DFT results

Within r2SCAN meta-GGA, the (001) surface of Rb2SbF5 (Cmcm) (13.6 Å film) is found to have a surface energy of 0.28 J/m2.
A neutral selenium interstitial (Se_i) in Sn2Pt3S2Se8 (P3m1) (periodic cell with 45 atoms) was studied in MS1, where its density of states within about 0.4 eV of the Fermi level equals 0.126 states/eV per atom.
Within EAM (force field), the (10-10) surface of PtAg5 (P-62m) (4.3 Å film) is found to have a surface energy of 1.17 J/m2.
Ta substituting for Mn in MnAl12 (Im-3) (1 in 4) was studied in HSE06 hybrid DFT, where its substitution energy equals -1.54 eV.
Within r2SCAN+SOC, a neutral thallium vacancy (V_Tl) in TlSbO3 (R-3) (periodic cell with 30 atoms) is found to have a calculated widest gap near the Fermi level of 3.043 eV and a calculated gap between filled and empty levels of 0.000 eV.
A 2D form of SbSeCl (P63mc) (layer count 2) was studied in r2SCAN+D3(BJ) (remark: doubtful), where its electron affinity equals 5.99 eV.
The (110) surface of Ru2CoCuAl4 (P4mm) (8.4 Å film) was studied in r2SCAN meta-GGA, where its density of states within about 0.2 eV of the Fermi level equals 0.500 states/eV per atom, its spin polarisation near the Fermi level equals -8.75 % and its largest spin moment on one atom equals 1.112 μB.
Within DFT (PBEsol), Zn2Sn2BiAsSb2 (P1) is found to have a density of states within about 0.4 eV of the Fermi level of 0.079 states/eV per atom and an energy of mixing from ZnSnAsSb and ZnSnBiSb in the Cc structure of 7.292 meV/atom.